Computed values

DFT (r2SCAN) gives Ca3CrN3 [Cmcm] a theoretical band gap of 0.5 eV.